DFT results

Calculations on the neutral Hf self-interstitial ($\mathrm{Hf_{i}}$) in ordered La$_2$Hf$_{0.5}$Zr$_{0.5}$O$_5$ [Amm2] (48-site supercell, all Δμ = 0 relative to the elemental phases) with MACE-MPA-0 (machine-learned potential) yield a defect formation energy of 0.04 eV.

With DFT (r2SCAN), we obtain for Zr$_2$TiMoSe$_8$ [C2/m] (remark: doubtful: it includes the strain energy of another functional's geometry) a formation energy per atom of -1.17 eV/atom.

Calculations on zinc orthostannate [Cmmm] with DFT (r2SCAN) yield a unit cell dimension a of 5.707 Å, a unit-cell edge length b of 8.933 Å and a lattice parameter c of 3.230 Å.

With TM, we obtain for ordered Cs$_{0.25}$Li$_{0.75}$NbS$_3$ [Im-3] a calculated band-gap energy of 0.00 eV.

Calculations on Au5Ag4Al [P4/mmm] with EAM (force field) (remark: doubtful: it relaxed to a cell whose proportions differ from the given one's by over 8%) yield a bulk modulus of 132 GPa.

Calculations on the (110) surface of V4CrCo [P4/mmm] (6.1 Å film) with r²SCAN+rVV10 (remark: doubtful) yield a magnetic moment of 0.09 Bohr magnetons per atom.

Calculations on a (11-20) slab of BaRhZn$_2$ [R3m] (6.5 Å thick layer) with DFT-PBEsol yield a calculated band-gap energy of 0.00 eV.

With optB86b-vdW, we obtain for a film, in (11-20) orientation, of ZnAlPS (about 13 Å thick, orientation given in the ordered crystal's axes, with nitrogen in place of the outermost phosphorus) a calculated direct band gap of 1.761 eV.